| Formula | Space group | System | Method | Remark | Result |
|---|---|---|---|---|---|
| RhPtAl2 | P4/mmm | - | PBEsol | - | lowest optical phonon at the zone centre (negative if imaginary) 105.0 cm⁻¹ |
| MgI$_{2}$ | #166 | biaxially strained by +3% in the (0001) plane | LDA | - | lowest optical phonon at the zone centre (negative if imaginary) 64.75 cm⁻¹ |
| MgSnN$_{2}$ | #160 | (11$\bar{2}$0) biaxial strain, ε$_{∥}$ = +3%, ε$_{⊥}$ = 0 | LDA | - | lowest optical phonon at the zone centre (negative if imaginary) 118.5 cm⁻¹ |
| chalcopyrite LiInS2 | I-42d | - | PET-OMat-S+D3(BJ) (machine-learned potential) | - | lowest optical phonon at the zone centre (negative if imaginary) 83.59 cm⁻¹ |
| Al$_{2}$AsSb | #160 | - | PBE+D3(BJ) | - | lowest optical phonon at the zone centre (negative if imaginary) 56.38 cm⁻¹ |
| SiSn | #225 | biaxially strained by +1.5% in the (001) plane | GFN1-xTB (tight binding) | - | lowest optical phonon at the zone centre (negative if imaginary) 283.0 cm⁻¹ |
| wurtzite GaAs | #186 | - | r2SCAN | - | lowest optical phonon at the zone centre (negative if imaginary) 60.34 cm⁻¹ |
| GaAlSb2 | P3m1 | -1% biaxial strain in the (11-20) plane | MACE-MPA-0 (machine-learned potential) | - | lowest optical phonon at the zone centre (negative if imaginary) 49.83 cm⁻¹ |
| Rb$_{2}$ClBr | #123 | biaxially strained by +1.5% in the (001) plane | PBE | - | lowest optical phonon at the zone centre (negative if imaginary) 34.10 cm⁻¹; mean electronic relative permittivity 2.669; long-wavelength refractive index (mean over directions) 1.634; birefringence (extraordinary less ordinary index) -0.009 |
| Ba$_{2}$ScTaO$_{6}$ | #25 | - | PBE | - | lowest optical phonon at the zone centre (negative if imaginary) -110.0 cm⁻¹ |
| LuGaO3 | Cm | - | PBE+D4 | - | lowest optical phonon at the zone centre (negative if imaginary) 66.41 cm⁻¹ |
| Ge3Si5 | Pmm2 | +2% biaxial strain in the (001) plane | PET-OMat-S (machine-learned potential) | - | lowest optical phonon at the zone centre (negative if imaginary) 86.21 cm⁻¹ |
| CdZnO$_{2}$ | #156 | (0001) biaxial strain, ε$_{∥}$ = +2%, ε$_{⊥}$ = 0 | PBEsol | - | lowest optical phonon at the zone centre (negative if imaginary) 72.56 cm⁻¹ |
| BaMgSe$_{2}$ | #166 | under 2 GPa pressure | PBE+D4 | doubtful | lowest optical phonon at the zone centre (negative if imaginary) 101.6 cm⁻¹ |
| AuAgPb3 | C2 | - | MACE-MPA-0 (machine-learned potential) | - | lowest optical phonon at the zone centre (negative if imaginary) 11.41 cm⁻¹ |
| ZnCdGaAl$_{3}$O$_{8}$ | #160 | biaxially strained by +0.75% in the (0001) plane | r2SCAN | - | lowest optical phonon at the zone centre (negative if imaginary) 151.5 cm⁻¹ |
| Sc$_{2}$Li$_{2}$Sn | #127 | - | PET-OMat-S (machine-learned potential) | - | lowest optical phonon at the zone centre (negative if imaginary) 71.20 cm⁻¹ |
| Zn$_{2}$HfZrO$_{6}$ | #123 | - | MACE-MPA-0 (machine-learned potential) | - | lowest optical phonon at the zone centre (negative if imaginary) -210.9 cm⁻¹ |
| Sc$_{2}$InAlN$_{4}$ | #12 | ε_[100] = +2.4%, uniaxial | PBEsol | - | lowest optical phonon at the zone centre (negative if imaginary) 140.2 cm⁻¹ |
| 2H-AgGaO$_{2}$ | - | - | PBE | - | lowest optical phonon at the zone centre (negative if imaginary) 38.05 cm⁻¹ |
| FePtNi$_{2}$ | #65 | - | MACE-MPA-0 (machine-learned potential) | - | lowest optical phonon at the zone centre (negative if imaginary) 91.10 cm⁻¹ |
| WCS | #12 | - | PET-MAD-S 1.6 (machine-learned potential) | - | lowest optical phonon at the zone centre (negative if imaginary) 80.07 cm⁻¹ |
| Si$_{2}$GeO$_{6}$ | #5 | - | rigid-ion Morse (force field) | - | lowest optical phonon at the zone centre (negative if imaginary) 138.2 cm⁻¹ |
| In$_{3}$GaN$_{2}$As$_{2}$ | #25 | - | PET-MAD-S 1.6 (machine-learned potential) | - | lowest optical phonon at the zone centre (negative if imaginary) 49.40 cm⁻¹ |
| SnGe | C2/m | +4.5% biaxial strain in the (010) plane, other dimensions held | PET-OMat-S (machine-learned potential) | - | lowest optical phonon at the zone centre (negative if imaginary) 33.37 cm⁻¹ |
| HgAu2N | P4/mmm | - | LDA | doubtful: it relaxed to a cell whose proportions differ from the given one's by over 8% | lowest optical phonon at the zone centre (negative if imaginary) -70.32 cm⁻¹ |
| WO3 | Pm-3m | -3% uniaxial strain along [001] | SevenNet-l3i5 (machine-learned potential) | - | lowest optical phonon at the zone centre (negative if imaginary) -185.2 cm⁻¹ |
| CuIO$_{3}$ | #173 | - | MACE-MPA-0 (machine-learned potential) | doubtful: it relaxed to a cell whose proportions differ from the given one's by over 8% | lowest optical phonon at the zone centre (negative if imaginary) 64.84 cm⁻¹ |
| HfZrCl$_{4}$F$_{4}$ | #3 | - | PBE+D3(BJ) | - | lowest optical phonon at the zone centre (negative if imaginary) 30.49 cm⁻¹; mean electronic relative permittivity 2.707 |
| ScInN$_{2}$ | #156 | with the lattice vectors of ScGaN$_{2}$ | PBEsol | - | lowest optical phonon at the zone centre (negative if imaginary) 103.4 cm⁻¹; mean electronic relative permittivity 6.518 |
| Zn$_{2}$SSe | #115 | (001) biaxial strain, ε$_{∥}$ = +1.5%, ε$_{⊥}$ = 0 | PBE | - | lowest optical phonon at the zone centre (negative if imaginary) 83.96 cm⁻¹ |
| BaCaZr$_{2}$O$_{6}$ | #121 | - | rigid-ion Morse (force field) | - | lowest optical phonon at the zone centre (negative if imaginary) -75.69 cm⁻¹ |